We ran PET-OMat-S (machine-learned potential) on ScTaIn$_2$ in Cmmm and found that its Debye temperature from elastic constants is 269.6 K. When Al$_2$Mn in Fm$\bar{3}$m is calculated with DFT (PBEsol), the Debye temperature from elastic constants is 377.5 K. We ran DFT (PBEsol) on Ge$_2$N$_2$O in Cmc2$_1$ (in the unit cell of Ti$_2$N$_2$O) and found that its Debye temperature from elastic constants is 524.1 K. We ran PET-MAD-S 1.6 (machine-learned potential) on Ga$_4$PAs$_3$ in Pmm2 and found that its Debye temperature from elastic constants is 341.4 K. We ran DFT (PBEsol) on Na$_2$YS$_2$F in Cmmm (in the unit cell of Na$_2$YSe$_2$F) and found that its Debye temperature from elastic constants is 335.1 K. When HfMoN$_2$ in P$\bar{6}$m2 is calculated with DFT (PBEsol), the Debye temperature from elastic constants is 612.5 K. When Li4PbSe2I2 in P4/mmm is calculated with DFT (PBEsol), the Debye temperature from elastic constants is 176.2 K. When Sn$_5$GeSi$_{10}$ in P2 is calculated with GFN1-xTB (tight binding), the Debye temperature from elastic constants is 296.5 K. We ran DFT (PBEsol) on α-Fe and found that its Debye temperature from elastic constants is 518.7 K. Experiment gives Fe (Im-3m) a Debye temperature of 467 K (bulk Fe, approximate value). When Co in Fm-3m is calculated with DFT (PBE), the Debye temperature from elastic constants is 512.9 K. In the lab, it shows a Debye temperature of 410 K (cubic). We ran DFT (PBE) on YInB$_2$N$_4$ in Cm and found that its Debye temperature from elastic constants is 381.0 K. When GeSi$_3$ in R$\bar{3}$m is calculated with DFT (PBEsol), the Debye temperature from elastic constants is 517.4 K.